DFT results

* Fe3RuAl12 [Amm2]: B1WC (remark: doubtful: it includes the strain energy of another functional's geometry) formation energy referenced to the P42/mnm phases of FeAl3 and RuAl3 3.678 meV/atom